When a (11-21)-oriented surface of ThRhSn (space group P-62m, No. 189) is calculated with PET-MAD, on structures that it relaxed and DFT didn't (remark: on the RhSn side of (11−21), nearest to Rh and Sn), the energy of N2's fragments side by side by a learned potential, which relaxed the structures is -1.11 eV.